Computed values

wurtzite AlN, antimony replacing nitrogen, charge +2, spin 1, about Cs symmetry, nucleus: Al with 3 N at 1.83 to 1.86 Å and 1 Sb at 2.48 Å, 2.48 Å from the atom with the most spin, mean of 2 alike | PBEsol on HSE06 geometries (remark: the isotropic part lacks core polarization) | isotropic ²⁷Al hyperfine coupling a: 4.25 MHz | axial ²⁷Al hyperfine coupling b (A∥ = a + 2b): 5.20 MHz
θ-Al₂O₃, magnesium replacing aluminum, charge +1, spin 1, on the Al site with 6 O at a mean 1.93 Å, about Cs symmetry, nucleus: Al with 4 O at 1.73 to 1.83 Å, 1.83 Å from the atom with the most spin, mean of 2 alike | r²SCAN on HSE06 geometries (remark: the isotropic part lacks core polarization) | isotropic ²⁷Al hyperfine coupling a: -10.1 MHz | axial ²⁷Al hyperfine coupling b (A∥ = a + 2b): 0.39 MHz